Calculated properties

r2SCAN predicts that Cs7(CN)Br6 in P1, no. 1 has a calculated density of 4.23 g/cm^3 and a cohesive energy (E_coh) of 3.37 eV/atom.
r²SCAN+rVV10 gives Au4BeCd3 in I4/mmm a magnetization M of 0.00 μB per atom.
r²SCAN+rVV10 predicts that TiP3N6 in C2/c, no. 15 has a V/N of 10.6 Å³ per atom.
r2SCAN gives ScTi3N5 in P3m1 a V/N of 10.8 Å³ per atom.
r2SCAN gives AlHfO2(BO3) in P-1, no. 2 an E_form of -3.21 eV/atom.
r²SCAN+U predicts that InMoO3 in R32, no. 155 has a V/N of 12.4 Å³ per atom.
r²SCAN+rVV10 predicts that SrCoSb2S5 in P212121, no. 19 has a calculated density of 4.51 g/cm^3, an energy above the convex hull of competing phases of 73 meV/atom and a cohesive energy (E_coh) of 3.91 eV/atom.
r2SCAN gives RbSmGaH7 in P-1, no. 2 a V/N of 14.8 Å³ per atom.
vdW-DF3-opt2 predicts that Y3Sc(OH)12 in Pm, no. 6 has a calculated density of 3.70 g/cm^3 and an energy above the convex hull of competing phases of 31 meV/atom.
r2SCAN predicts that ScAl3O6 in Pca21, no. 29 has an E_form of -3.40 eV/atom.
r2SCAN predicts that YPdRuO5 in P21/m has a calculated density of 6.10 g/cm^3, an energy above the convex hull of competing phases of 91 meV/atom and a cohesive energy (E_coh) of 5.38 eV/atom.
r2SCAN gives Ba3Ni3As4 in C2/m a calculated density of 5.96 g/cm^3, an energy above the convex hull of competing phases of 24 meV/atom, a cohesive energy (E_coh) of 4.04 eV/atom and a density of states at the Fermi level of 0.54 per eV per atom.
HSEsol gives CsLi3TiS4 in P-1, no. 2 a computed smallest valence-to-conduction band separation at the same k-point of 3.54 eV, a computed fundamental gap including spin–orbit effects of 3.42 eV, a calculated density of 2.73 g/cm^3 and an energy above the convex hull of competing phases of 30 meV/atom.
PBEsol+DMFT at 600 K with a fixed double counting predicts that Fe4Al3Ge in I4/mmm, no. 139 (double counting: fixed, bands: pbesol, kelvin: 600) has a proportion of states on the magnetic ions at the poorer edge of the DMFT band gap, defined as 0 if the gap is absent or set by a broad band of 0.00 %.
PBEsol gives FeNiSi in Pnma, no. 62 a shear modulus G of 71 GPa and an E of 190 GPa.
r2SCAN gives a (101) slab of RbBaHgSb in P4/nmm, no. 129 a specific surface energy of 0.30 J m-2.